{"compound": "amorphous SiO2 film surface with an areal OH density of 4.1/nm²", "system": "reaction O-[C5H13O2Si]* + HfI4 → O-HfI3* + [C5H13O2Si]I at a full inhibitor layer of trimethoxy(propyl)silane (bound by Si(nPr)(OMe)3 + H* → SiC5H13O2* + CH4O; 2.8 per nm²), 1.45 nm² cell", "method": "r²SCAN+rVV10", "remark": "an unconfirmed saddle; one patch of a glass that a learned potential made; the slab has a lower form", "Bader charge of the reacting O atom at the transition state [e]": -1.56, "Bader charge of the reacting Si atom at the transition state [e]": 3.14, "Bader charge of the reacting Hf atom at the transition state [e]": 2.27, "Bader charge of the reacting I atom at the transition state [e]": -0.56}
{"compound": "amorphous Al2O3 film surface with an areal OH density of 7.2/nm²", "system": "reaction O-H* + Ru(EtCp)2 → O-Ru(EtCp)* + EtCpH (Ru(EtCp)2 = bis(ethylcyclopentadienyl)ruthenium) at a full inhibitor layer of acetylacetone (enol) (bound by Hacac + OH* → C5H7O2* + H2O; 3.6 per nm²), less one molecule per cell,, 1.11 nm² cell", "method": "r²SCAN+rVV10", "remark": "an unconfirmed saddle; one patch of a glass that a learned potential made; the slab has a lower form", "Bader charge of the reacting O atom at the transition state [e]": -1.37, "Bader charge of the reacting H atom at the transition state [e]": 0.15, "Bader charge of the reacting Ru atom at the transition state [e]": 0.79, "Bader charge of the reacting C atom at the transition state [e]": -0.08}